We ran mBEEF on the OsRuSrO₆(112̄0) surface (#149) (7.9 Å thick) (remark: doubtful) and found that its ionization potential is 5.29 eV.
When the ScSr₂O₃Cl(100) surface (#129) (8.1 Å thick) is calculated with DFT-HSE06, the ionization potential is 5.83 eV.
When the (100) surface of V2MoO6 (P42/mnm) (9.3 Å film) is calculated with DFT-HSE06, the ionization potential is 6.13 eV.
We ran DFT-r2SCAN on the Ge₂SeTe(112̄0) surface (#160) (6.1 Å thick) and found that its ionization potential is 5.20 eV.
We ran DFT (LDA) on a sheet of H3OBr (R3m) (2 layers) (remark: doubtful) and found that its ionization potential is 7.78 eV.
When the GaIn₄PSb₄(010) surface (#8) (4.5 Å thick) is calculated with HISS, the ionization potential is 5.48 eV.
We ran HISS on the Te_Se⁰ defect in a sheet of Te₂As₂Se (supercell of 60 atoms) and found that its ionization potential is 5.36 eV.
We ran HISS on the (100) surface of Cd2HgS2Te (Imm2) (12.9 Å film) and found that its ionization potential is 6.31 eV.
We ran DFT-r2SCAN on the BiScO₃(100) surface (#62) (11.7 Å thick) and found that its ionization potential is 5.73 eV.
When the (0001) surface of Y2Se3 (R-3c) (9.6 Å film) is calculated with DFT (LDA), the ionization potential is 6.88 eV.
We ran DFT-r2SCAN on the (010) surface of KHO (P21/c) (3.9 Å film) and found that its ionization potential is 4.37 eV.
When the SnCu₂SSe₂(110) surface (#36) (5.9 Å thick) is calculated with DFT-r2SCAN, the ionization potential is 5.23 eV.
When a freestanding sheet of Hf₃S₄Se₂ (#157) (layer count 4) is calculated with r2SCAN+D3(BJ) (remark: doubtful), the ionization potential is 6.25 eV.
We ran DFT-PBEsol on the Al₂GaScO₆(101̄0) surface (#164) (8.2 Å thick) and found that its ionization potential is 6.23 eV.
When a sheet of UO2Br is calculated with DFT-r2SCAN, the ionization potential is 6.11 eV.
When the MoYN₃(010) surface (#11) (7.3 Å thick) is calculated with HISS, the ionization potential is 5.25 eV.